Computed values

[r2SCAN meta-GGA] Si-terminated CoSi2(111)/Ru(0001) coincidence interface with Ti on the Co site, most stable site, one solute atom per 0.86 nm², matched at 7:13 surface cells, rotated by 5.2°, Ru strained by 2% and 2% (remark: an idealized interface, with no sites tried inside the Ru): nearest Si neighbour distance from the Ti solute = 2.57 Å, nearest Ru neighbour distance from the Ti solute = 2.61 Å, Bader charge of solute Ti = 1.37 e, Voronoi atomic volume of segregated Ti = 15.5 Å3